Simulation summary

| formula | symmetry | system | theory | remark | result | expt. |
|---|---|---|---|---|---|---|
| Cd6S3Se2Te | #8 | -1% isotropic strain within the (001) plane | r²SCAN | - | strain-induced change in total energy 1.151 meV per atom; average in-plane stress (tensile positive) -0.659 GPa | - |
| BaCaO6Ti2 | #123 | -0.5% strain applied along the [110] axis | B3LYP | - | calculated smallest valence-to-conduction band gap at the same k-point 3.818 eV | - |
| CoNiGeSi | P21 | +0.8% biaxial strain in the (001) plane | PBE | - | V/N 12 Å³ per atom | - |
| sphalerite zinc telluride | - | -1% isotropic strain within the (001) plane | PBE | - | mass density 5.482 g/cm³; ⟨dNN⟩ 2.668 Å; shortest center-to-vertex distance in the Zn coordination polyhedron 2.668 Å; maximum distance from Zn to its first-shell neighbors 2.668 Å; (001) out-of-plane strain 1.067 % | unstrained ZnTe (cubic, F-43m): density = 5.636 g/cm³ (single crystal, 298 K) |
| NbO6Pb2Zr | #123 | -4.5% isotropic strain within the (001) plane | PBE | doubtful | strain-induced change in total energy 69.41 meV per atom | - |
| chalcopyrite AISe | - | (001)-plane biaxial strain: +2%, cell clamped out of plane | PBEsol | - | ⟨dNN⟩ 2.640 Å; shortest center-to-vertex distance in the Ag coordination polyhedron 2.649 Å; maximum distance from Ag to its first-shell neighbors 2.649 Å | - |
| Al2AsSb | #160 | sheared by +2.4% between the [0001] and [1-100] axes | HSE06@PBE | - | calculated smallest valence-to-conduction band gap at the same k-point 1.067 eV | - |
| indium(II) sulfide | - | sheet, lattice parameters set to InSe values | PBE | - | VBM depth below vacuum 6.1 eV | - |
| B2CoNi3 | #5 | -1.2% isotropic strain within the (100) plane | PBE | - | magnetization M 0.0 μ_B/atom | - |
| Pt2S3Se | #156 | pressure: 1 GPa | HSE06@PBE | - | calculated smallest valence-to-conduction band gap at the same k-point 1.484 eV | - |
| GaN2Sc | #156 | (11-20)-plane biaxial strain: +4.5%, cell clamped out of plane | LDA | - | calculated smallest valence-to-conduction band gap at the same k-point 1.819 eV | - |
| Na2InCrO4 | C2/m | +1.5% biaxial strain in the (001) plane | PBE | - | magnetization M 0.4 μ_B/atom | - |
| TaW2N3 | P-6m2 | - | LAK | doubtful: it includes the strain energy of another functional's geometry | enthalpy of formation -0.4 eV atom⁻¹ | - |
| RuPt | P-6m2 | +3% biaxial strain in the (11-20) plane, other dimensions held | r²SCAN | - | calculated energy gap 0.0 eV | - |
| AsBrNaY | #160 | pressure: 4 GPa | PET-OMAD-S (machine-learned potential) | without LO-TO splitting | maximum zone-center phonon frequency (no LO-TO splitting) 221 1/cm | - |
| cupric selenide | #216 | - | PBEsol | - | density of states within about 0.2 eV of the Fermi energy 0.779 states/eV per atom; mean Fermi velocity ⟨vF⟩ 5.460 10⁵ m/s | - |